one-shot HSE06 on r2SCAN+rVV10 orbitals and geometries run on isolated GaN(110) slab of 10 cation planes built from the B1 (Fm-3m) phase, 2×2 cell, with 5 H2O taken up on each face per 50 Å² cell (remark: not checked against measurements) finished: excess energy over bulk wurtzite (space group P63mc) and isolated H₂O at 0 K = 621.2 meV per cation, energy of the bulk phase the film was cut from, relative to bulk wurtzite (P63mc) = 971.7 meV per cation
r2SCAN on r2SCAN+rVV10 geometries run on isolated AlN(100) slab of 8 cation planes built from the B1 (Fm-3m) phase, 2×2 cell, with 3 H2O taken up on each face per 32 Å² cell (remark: not checked against measurements; it may have no barrier to the lower form; only metastable) finished: excess energy over bulk wurtzite (space group P63mc) and isolated H₂O at 0 K = 170.8 meV per cation